Computed values

Compound & Functional & Remark & Shortest bond from adsorbate Ti to surface Al [Å] & Shortest bond from adsorbate Ti to surface Ti [Å] & Shortest bond from adsorbate C to surface Al [Å] & Shortest bond from adsorbate Cl to surface Al [Å] & Ti-C bond length within the adsorbate [Å] & Longest C-C bond length within the adsorbate [Å] \\
\hline
Ti(CH3C(CH2)CH3)Cl3 adsorbed on Al-terminated γ-TiAl(110) & rev-vdW-DF2 & some starts fell apart, so it may be short-lived & 2.72 & 2.74 & 2.11 & 2.33 & 2.44 & 1.55 \\